First-principles data

1. B7N2P3As2 in R3m: PET-OMAD-S (machine-learned potential) bulk modulus B 176 GPa
2. 1T-TaS2: r2SCAN+D3(BJ) density of electronic states g(E) within roughly 0.2 eV on either side of the Fermi level 0.504 states/eV per atom, avg. Fermi velocity vF 5.331 10⁵ m/s, Voigt–Reuss–Hill shear modulus 35.10 GPa, modulus of elasticity (Hill average) 85.39 GPa, second-order elastic constant C11 181.7 GPa, second-order elastic constant C12 39.46 GPa
3. cubic ordered Hf0.5Zr0.5Fe2 in F-43m, #216, uniaxial strain ∥ [001]: +2%, transverse dimensions constant: PBEsol magnetic moment 1.00 Bohr magnetons per atom
4. hexagonal UIr3B2 in P6/mmm, #191, +1.5% strain applied along the [0001] axis: LDA lowest zone-center optical phonon frequency (negative if imaginary) 69.59 cm⁻¹
5. rhombohedral Sb2B2N3P in R3m, #160: MS-B86bl (remark: doubtful: it includes the strain energy of another functional's geometry) ΔEf 0.23 eV/atom
6. orthorhombic FeCo3Ge in Cmcm, #63: LDA density of electronic states g(E) within roughly 0.2 eV on either side of the Fermi level 1.134 states/eV per atom, spin polarization near the Fermi level -56.50 %, highest spin moment of any atom 2.627 μ_B
7. tetragonal Sc3Au2In in P4/mmm, #123: PBEsol second-order elastic constant C33 111.9 GPa, second-order elastic constant C44 55.82 GPa, Poisson's ratio (Hill) 0.339, longitudinal sound speed in the polycrystalline material 4.021 km s⁻¹, isotropic aggregate VS 1.986 km s⁻¹, θD from elastic constants 245.2 K
8. CuAu-ordered CuInS2 in P-4m2, -0.8% biaxial strain in the (001) plane: HSE06 calculated smallest direct gap 1.273 eV, median energy of optical transitions 6.491 eV, strain-induced change in total energy 0.895 meV atom⁻¹, ⟨σ∥⟩ (tension positive) -0.692 GPa [expt.: unstrained CuInS2 (chalcopyrite, I-42d): band gap = 1.43 eV]
9. triclinic Th2NAsO in P1, #1: HISS calculated energy gap 1.55 eV
10. BaYFeNiO5 in P4mm: PET-OMat-S (machine-learned potential) second-order elastic constant C44 42.65 GPa, Poisson's ratio (Hill) 0.302, longitudinal sound speed in the polycrystalline material 5.936 km s⁻¹, isotropic aggregate VS 3.163 km s⁻¹, θD from elastic constants 445.3 K
11. orthorhombic Fe5Pd6Ge in Immm, #71, keeping the Fe5Ni6Ge lattice: PBEsol magnetic moment 1.15 Bohr magnetons per atom
12. orthorhombic YMn2B6 in Immm, #71: SevenNet-l3i5 (machine-learned potential) Voigt–Reuss–Hill shear modulus 114.5 GPa, modulus of elasticity (Hill average) 292.1 GPa, Poisson's ratio (Hill) 0.275, longitudinal sound speed in the polycrystalline material 8.352 km s⁻¹, isotropic aggregate VS 4.649 km s⁻¹, θD from elastic constants 736.1 K
13. CdBr2, 2D slab, keeping the CdCl2 lattice: r²SCAN average nearest-neighbor distance 2.768 Å, distance between the outermost atomic planes 3.287 Å, average of the 3 shortest interatomic distances from the Br site 2.768 Å
14. hexagonal Ba3RhC3N3 in P6_3/m, #176: r²SCAN hole effective mass (harmonic mean over directions) 1.411 m_e
15. monoclinic LaRuGe2 in P2_1/m, #11: MACE-MPA-0 (machine-learned potential) bulk modulus B 102 GPa
16. trigonal Hf2NbS3Te3 in P3m1, #156, -2% (0001) biaxial strain: r2SCAN+D3(BJ) lattice strain perpendicular to the (0001) planes 0.938 %
17. tetragonal MnRuNi2Al4 in P4/mmm, #123: r²SCAN volume 12.6 Å³/atom
18. LaAu2Hg2 in I4/mmm: PBEsol bulk modulus B 91 GPa
19. LaRhSi2 in Cmcm, +2% uniaxial strain along [010]: MACE-MPA-0 (machine-learned potential) strain-induced change in total energy 3.151 meV atom⁻¹, stress along the uniaxial loading direction (positive for tension) 2.659 GPa
20. tetragonal Ga3PAs2 in I-4m2, #119, keeping the In3PAs2 lattice: r²SCAN calculated energy gap 0.00 eV
21. triclinic ordered AgAlS0.5Te1.5 in P1, #1: mBJ calculated energy gap 2.12 eV
22. PbSn2HgTe4 in Imma, Imma order with 62% unlike pairs: LDA density of electronic states g(E) within roughly 0.4 eV on either side of the Fermi level 0.312 states/eV per atom
23. triclinic Pt7Ni4 in P-1, #2: r²SCAN volume 13.9 Å³/atom
24. Cs4CdAs2 in R-3m: BLYP+D3(BJ) calculated energy gap 0.68 eV